According to GGA-PBEsol, griceite (LiF) ((111) biaxial strain, ε = -0.5%) has an average electron effective mass of 0.89 m₀.